Simulation summary

carborundum (space group I$\bar{4}$m2), indium at the silicon position (In$_\text{Si}$), doped at 1 in 16, biaxially strained by -1.2% in the (001) plane; DFT-PBE (remark: doubtful); net spin magnetization integrated over the cell: 0.420 Bohr magnetons; maximum spin magnetic moment on a single atom: 0.030 Bohr magnetons